DFT results

## I-42d ZnSnSb2(100) on I4/mmm CaO2(001)
r2SCAN+rVV10 results
work of interfacial separation: 0.80 J m-2
minimum interfacial distance: 1.86 Å
dipole-induced potential shift at the interface: -0.93 eV